Within r²SCAN, M-Nb2O5 is found to have a heat of formation of -2.87 eV atom⁻¹. As measured, Nb2O5 (phase not stated) has a formation enthalpy of -1903.3 kJ/mol, or -2.8181 eV/atom.
Within r²SCAN, N7Pa5Te3 [No. 129] is found to have a heat of formation of -1.77 eV atom⁻¹.
Within r²SCAN, CaMg2N2 [No. 164] is found to have a heat of formation of -0.98 eV atom⁻¹.
Within r²SCAN+rVV10, Cs3Li3RbTe3 [No. 129] is found to have a heat of formation of -1.11 eV atom⁻¹.
Within HSE06, O6Pb3Ti [No. 146] is found to have a heat of formation of -1.58 eV atom⁻¹.
AgSb2Zr [No. 59] was studied in r²SCAN, where its heat of formation equals -0.37 eV atom⁻¹.
GeO3Sn [No. 148] was studied in r²SCAN, where its heat of formation equals -1.50 eV atom⁻¹.
MoO6Y2 [No. 150] was studied in r²SCAN+U, where its heat of formation equals -3.13 eV atom⁻¹.
Within r²SCAN+rVV10, La3NTe3 [C2/m] is found to have a heat of formation of -1.88 eV atom⁻¹.
Hf3O16Sn5 [No. 5] was studied in r²SCAN+rVV10, where its heat of formation equals -2.64 eV atom⁻¹.
Within r²SCAN, Al8H8Mo3N16Nb [No. 25] is found to have a heat of formation of -0.98 eV atom⁻¹.
O7TaY3 [No. 20] was studied in HSE06, where its heat of formation equals -3.56 eV atom⁻¹.
ClGaSe2TeTi [No. 164] was studied in r²SCAN+D4, where its heat of formation equals -1.03 eV atom⁻¹.
C3O9Sc2 [No. 167] was studied in HSE06, where its heat of formation equals -2.27 eV atom⁻¹.
Within r²SCANh, Zn2Ta2O7 [C2/m] is found to have a heat of formation of -2.50 eV atom⁻¹.
Within r²SCAN, La2SiO5 [Cmc21] is found to have a heat of formation of -3.50 eV atom⁻¹.
Within r²SCAN+U, RbBaBiF6 [P-6] is found to have a heat of formation of -3.25 eV atom⁻¹.
B6Ge [No. 166] was studied in r²SCAN, where its heat of formation equals 0.09 eV atom⁻¹.
Within r²SCAN, Al8Co4Sc3 [No. 225] is found to have a heat of formation of -0.52 eV atom⁻¹.
Ca3AsN [Cmcm] was studied in r²SCAN, where its heat of formation equals -1.13 eV atom⁻¹.
Co5NiTa2 [No. 38] was studied in r²SCAN, where its heat of formation equals -0.14 eV atom⁻¹.
As2Cd2Sr6Te5 [No. 166] was studied in r²SCAN+rVV10, where its heat of formation equals -1.61 eV atom⁻¹.
ordered Zn2BeSn1.25Si1.75N6 [No. 1] was studied in r²SCAN, where its heat of formation equals -0.69 eV atom⁻¹.
Within r²SCAN, As2Cd4Cs5I3Te2 [No. 123] is found to have a heat of formation of -1.08 eV atom⁻¹.